Formula; System; Method; Remark; log10(k_−1/s⁻¹) for the reverse step at 250 °C
clean (110) facet of W; "reaction C4H9S* → C4H9* + S* at a full inhibitor layer of butanethiol (bound by BuSH → C4H9S* + ½ H2; 6.1 per nm²), 1.48 nm² periodic slab model"; transition-state theory on rev-vdW-DF2//r2SCAN+rVV10; "r2SCAN+rVV10 missed its lab check on layers' densities and losses; the products may lie far above their lowest places; with estimated vibrations"; 6.0